First-principles data

Within r2SCAN, cubic iridium [Fm-3m] (under a constant hydrostatic pressure of 4 GPa, in tension along [100], other stresses relaxed, stress and strain counted from the hydrostatic state) is found to have a length of the most stretched Ir–Ir bond at 0% tensile strain of 2.708 Å, a length of the most stretched Ir–Ir bond at 1% tensile strain of 2.718 Å, a length of the most stretched Ir–Ir bond at 2.5% tensile strain of 2.734 Å, a length of the most stretched Ir–Ir bond at 5% tensile strain of 2.760 Å, a length of the most stretched Ir–Ir bond at 7.5% tensile strain of 2.789 Å and a length of the most stretched Ir–Ir bond at 10% tensile strain of 2.817 Å.